Simulation summary

crystal  symmetry  system  functional  remark  result
monoclinic Ga2O3  -  carbon–carbon complex (CO–CO), charge +1, spin 1/2, on the O site with 3 Ga at a mean 1.91 Å and the O site with 3 Ga at a mean 1.91 Å, about Ci symmetry, nucleus: Ga with 5 O at 1.94 to 2.11 Å and 1 C at 2.13 Å, 2.13 Å from the atom with the most spin, mean of 2 alike  PBEsol on HSE06 geometries  the isotropic part lacks core polarization  ⁶⁹Ga isotropic hyperfine coupling 618 MHz; ⁶⁹Ga anisotropic hyperfine parameter b (A∥ = a + 2b) 23.1 MHz
amorphous In-Ga oxide (In:Ga = 1:1)  -  O atom (bonded to 3 In and 1 Ga; 3.14 Å from the defect) at an O vacancy with one H 2.5 Å away (charge -1; as H on metal; the missing O was bonded to 3 In; the metals nearest to the vacant site are In at 1.6 Å, In at 1.9 Å, In at 2.2 Å, Ga at 3.2 Å and In at 3.5 Å)  HSE06 on r2SCAN geometries  such values missed their lab check; a learned potential made the glass; metals trap two of the electrons, and in HSE06 such forms are almost never as stable as charge +1  ¹⁷O quadrupole coupling constant (C_Q) 3.35 MHz
Rh(111) + 16.1 F/nm² (adsorbed on the bare surface)  -  reaction 1/2 F2(g) → F(surface), 0.75 nm² surface cell  rev-vdW-DF2//r2SCAN+rVV10  r2SCAN+rVV10 missed its lab check; a rebuilt layer, which a real surface needn't reach; r2SCAN+rVV10's magnetism here may be an artefact  coverage-averaged reaction energy, 0 → this coverage -2.18 eV; ΔE_r averaged over the coverage interval starting at 12.1 nm⁻² and ending at this coverage -1.79 eV
cubic Y2O3  Ia-3  N on O's site next to N on O's site, charge +3, spin 1/2, about C1 symmetry, nucleus: N with 1 N at 1.18 Å and 3 Y at 2.42 to 2.95 Å, part of the defect and with the most spin  PBEsol on HSE06 geometries  -  isotropic part of the nitrogen-14 hyperfine tensor 3.70 MHz; ¹⁴N anisotropic hyperfine constant b (A∥ = a + 2b) 21.3 MHz; ¹⁴N NQCC 4.76 MHz; net spin within the atom's Voronoi cell 0.410 electrons